Computed values

The reaction Se-Se + H2 → Se-H + H-Se of one molecule with one Se-Se bond in As2Se3 in non-crystalline form (at one 2.37 Å bond picked for a low product, with the attacked Se bonded to 1 Se and 1 As, and the leaving Se to 1 Se and 1 As at an angle of 97° to the bond, with the molecule beside it, before it reacts) was studied in r2SCAN+rVV10 (remark: a learned potential made the glass), where its Bader atomic charge Q of the attacked selenium centre equals -0.14 e, its QTAIM charge of the leaving Se atom equals -0.16 e, its AIM charge on the attacking hydrogen atom from the reactant molecule equals -0.01 e and its Bader charge of the transferred hydrogen equals -0.02 e.